compound; symmetry; case; lab value; theory; remark; result
Ir2NiRuAl4; Cmmm; -; -; GGA-PBE; -; calculated Eg 0.00 eV
WVO4; Cmmm, orthorhombic; magnetic ordering: ferromagnetic; -; GGA-PBE; -; "lattice parameter a 6.644 angstrom; b-axis length 6.853 angstrom; unit-cell edge length c 2.862 angstrom; mass density 7.615 g/cm³; mean nearest-neighbour (NN) spacing 1.966 angstrom"
alpha-elemental magnesium; -; under biaxial strain of +1.5% in the (10-10) plane; -; r²SCAN; -; lowest ω_opt(Γ) (< 0 if imaginary) 126.9 cm-1
Ti3InN4; Pm-3m; on the lattice of Zr3InN4; -; GGA-PBE; -; "mean nearest-neighbour (NN) spacing 2.321 angstrom; mean Ti-site bond distance (CN = 6) 2.321 angstrom"
zirconium(IV) silicate; I-4m2, tetragonal; -; ZrSiO4 (phase not stated): band gap 6.5 eV; mBJ; -; calculated Eg 3.93 eV
In2Fe2CSe; P4mm; -; -; revTPSS; -; mean density of states in a window of roughly ±0.2 eV centred on EF 0.490 states/eV per atom
SnCdSTe; R3m, rhombohedral; -; -; GGA-PBE; -; "mass density 6.043 g/cm³; mean nearest-neighbour (NN) spacing 2.897 angstrom; lattice parameter a 4.232 angstrom; mean Sn-site bond distance (CN = 6) 3.065 angstrom"
In2Ga2SSe3; P3m1, trigonal; under biaxial strain of -1% in the (0001) plane; -; MACE-MPA-0+D3(BJ) (machine-learned potential); -; atomic volume 26.3 Å^3/atom
Sn4GePb7; Cm, monoclinic; -; -; WC; -; ΔEf 0.23 eV/atom
Hg2SSe; P-4m2, tetragonal; keeping the Cd2SSe lattice; -; GGA-PBEsol; -; calculated Eg 0.00 eV
Hf3NbO8; Pmm2, orthorhombic; -; -; r²SCAN; doubtful: it includes the strain energy of another functional's geometry; ΔEf -3.54 eV/atom
Zn2GeGa5; P3m1, trigonal; -; -; optB88-vdW; doubtful; mean density of states in a window of roughly ±0.2 eV centred on EF 0.357 states/eV per atom